Calculated properties

At the hybrid DFT (HSE06) level, the (010) surface of BaIn2Se4 (Fddd) (ending in Se over In, from the bulk band edges) shows an IP of 6.82 eV.